First-principles data

At the a calculation of effective masses (r2SCAN on HSE06's structure, without spin-orbit coupling) level, CaB₂C₂ (No. 140) shows a hole mass in the lightest direction of 0.45 mₑ, a hole mass in the heaviest direction of 0.87 mₑ, a holes' distance to the next band at their edge of 1.01 eV, an electrons' least distance to the next band, among the states near their edge of 2.78 eV, a holes' least distance to the next band, among the states near their edge of 0.71 eV and a mean mass of the heavier carrier in r2SCAN of 0.62 mₑ.

At the G₀W₀@r2SCAN (with r2SCAN's spin-orbit coupling added) level, SnBaK₂Te₄ (No. 121) shows a calculated least direct gap by G0W0 with spin-orbit coupling of 2.02 eV and a calculated excess of the least direct gap over the band gap by G0W0 with spin-orbit coupling of 0.04 eV.